Computed values

rev-vdW-DF2 predicts that Al(N(CH3)2)2(iPr-amd) adsorbed on Al/Ni-terminated NiAl(110) (iPr-amd: N,N'-diisopropylacetamidinate) has a shortest Al–Ni bond length between adsorbate and surface of 2.73 angstrom, a shortest aluminum-aluminum bond from adsorbate to surface of 3.10 angstrom, a shortest N–Al bond length between adsorbate and surface of 2.04 angstrom, an intra-adsorbate Al–C bond length of 2.48 angstrom, a maximum C–C bond distance in the adsorbate of 1.54 angstrom and a longest intra-adsorbate Al-N bond length of 2.22 angstrom.